[LAK on r²SCAN geometries] amorphous In-Ga-Zn-O (In:Ga:Zn = 1:3:6), Zn atom (neighbours O at 1.92, 1.97 and 1.98 Å; nearest metal Zn at 2.99 Å; 1.75 Å from the defect) at an O vacancy (charge +1; the missing O was bonded to 1 Ga and 2 Zn; nearest metals Zn at 1.8 Å, Ga at 1.8 Å, Ga at 2.8 Å, Zn at 2.9 Å and Zn at 3.4 Å) (remark: a learned potential made the glass; it may ionize in a larger cell; this form is never the stable one in HSE06): N_s↑ − N_s↓ in the atom's PAW sphere = 0.056 electrons, p-projected spin density integrated over the atomic PAW sphere = 0.047 electrons, d-orbital spin population in the atom's PAW sphere = 0.001 electrons
[HSE06 on r²SCAN geometries] amorphous Ga-Zn oxide (Ga:Zn = 1:1), Zn atom (neighbours O at 1.89, 1.93, 1.97 and 2.03 Å; nearest metal Zn at 2.96 Å; 5.11 Å from the defect) at an O vacancy holding one H (charge 0; as H on metal; the missing O was bonded to 2 Ga and 1 Zn; nearest metals Ga at 1.9 Å, Ga at 1.9 Å, Zn at 2.0 Å, Ga at 3.6 Å and Ga at 3.6 Å) (remark: a learned potential made the glass; it may ionize in a larger cell; this form is never the stable one in HSE06): N_s↑ − N_s↓ in the atom's PAW sphere = 0.003 electrons, p-projected spin density integrated over the atomic PAW sphere = 0.004 electrons, d-orbital spin population in the atom's PAW sphere = 0.003 electrons
[r2SCAN] indium gallium oxide (amorphous, 2 In per 1 Ga), O atom (neighbours Ga at 1.86 Å (which has 4 O), In at 2.14 Å (5 O), In at 2.24 Å (7 O), In at 2.26 Å (4 O); 2.97 Å from the defect) at an O vacancy (charge +1; the missing O was bonded to 2 In and 1 Ga; nearest metals In at 1.8 Å, In at 2.1 Å, Ga at 2.6 Å, Ga at 3.2 Å and Ga at 3.4 Å) (remark: a learned potential made the glass; this form is never the stable one in HSE06): N_s↑ − N_s↓ in the atom's PAW sphere = 0.005 electrons, p-projected spin density integrated over the atomic PAW sphere = 0.036 electrons
[r2SCAN] gallium zinc oxide (amorphous, 5 Ga per 1 Zn), O atom (neighbours Ga at 1.86 Å (which has 4 O), Ga at 1.89 Å (3 O), Ga at 1.90 Å (4 O); 2.96 Å from the defect) at an O vacancy (charge +1; the missing O was bonded to 2 Ga and 2 Zn; nearest metals Ga at 1.8 Å, Zn at 2.0 Å, Zn at 2.2 Å, Ga at 2.3 Å and Ga at 3.2 Å) (remark: a learned potential made the glass; this form is never the stable one in HSE06): N_s↑ − N_s↓ in the atom's PAW sphere = 0.008 electrons, p-projected spin density integrated over the atomic PAW sphere = 0.043 electrons